ZrSn3C4 in P-43m by DFT-PBEsol => mean clamped-ion dielectric constant 11.08